Compound  Space group  Functional  Result
Sr3Rh2Sb3  #63  r2SCAN+rVV10  (ρλ)_max (worst transport axis) 40.5 ×10⁻¹⁶ Ω m²
SrCa4Zn5  P4/mmm  r²SCAN  (ρλ)_max (worst transport axis) 15.6 ×10⁻¹⁶ Ω m²
MgAu2Zn2Ga2  #12  r²SCAN  (ρλ)_max (worst transport axis) 14.1 ×10⁻¹⁶ Ω m²
ordered FeGa0.5Al0.5  #139  r²SCAN  (ρλ)_max (worst transport axis) 20.9 ×10⁻¹⁶ Ω m²
TiAl5  Cmmm  r²SCAN  (ρλ)_max (worst transport axis) 14.0 ×10⁻¹⁶ Ω m²
La4NiZn  #11  r²SCAN  (ρλ)_max (worst transport axis) 24.9 ×10⁻¹⁶ Ω m²; transport spin polarization 1 %
NbMo3Fe8  P3m1  r²SCAN  (ρλ)_max (worst transport axis) 18.4 ×10⁻¹⁶ Ω m²; transport spin polarization -8 %
RhPt5  #12  r²SCAN  (ρλ)_max (worst transport axis) 6.08 ×10⁻¹⁶ Ω m²; transport spin polarization 3 %
Sc2CoPtC  #123  r²SCAN  (ρλ)_max (worst transport axis) 21.9 ×10⁻¹⁶ Ω m²; transport spin polarization -30 %
YSc3Ni4  R-3m  r²SCAN  (ρλ)_max (worst transport axis) 11.8 ×10⁻¹⁶ Ω m²
La2Sc3Pt4  #14  r²SCAN  (ρλ)_max (worst transport axis) 42.0 ×10⁻¹⁶ Ω m²
Ni3PtGe4  Pm  r²SCAN  (ρλ)_max (worst transport axis) 19.6 ×10⁻¹⁶ Ω m²
SrIrInSn  #160  r²SCAN  (ρλ)_max (worst transport axis) 20.1 ×10⁻¹⁶ Ω m²
Sc3Ge5  #43  r²SCAN  (ρλ)_max (worst transport axis) 40.4 ×10⁻¹⁶ Ω m²
Y6Sb3As2Se  C2/m  r2SCAN+rVV10  (ρλ)_max (worst transport axis) 43.7 ×10⁻¹⁶ Ω m²
Ag3Zn4  #71  r²SCAN  (ρλ)_max (worst transport axis) 10.5 ×10⁻¹⁶ Ω m²
Mg3Au4Ga2  #12  r²SCAN  (ρλ)_max (worst transport axis) 15.3 ×10⁻¹⁶ Ω m²
PuRuSb  P-62m  r²SCAN  (ρλ)_max (worst transport axis) 45.3 ×10⁻¹⁶ Ω m²; transport spin polarization -66 %
BaPdCu2Ga4  #166  r²SCAN  (ρλ)_max (worst transport axis) 56.4 ×10⁻¹⁶ Ω m²
AgInBi2  #123  r2SCAN+rVV10  (ρλ)_max (worst transport axis) 15.8 ×10⁻¹⁶ Ω m²
YZrNi10  Pmmm  r²SCAN  (ρλ)_max (worst transport axis) 15.2 ×10⁻¹⁶ Ω m²; transport spin polarization 14 %
MgHf4SnC2  #187  r²SCAN  (ρλ)_max (worst transport axis) 77.7 ×10⁻¹⁶ Ω m²
ScPt2Ga  #139  r²SCAN  (ρλ)_max (worst transport axis) 53.4 ×10⁻¹⁶ Ω m²
Cu4AuGa2  #71  r²SCAN  (ρλ)_max (worst transport axis) 11.4 ×10⁻¹⁶ Ω m²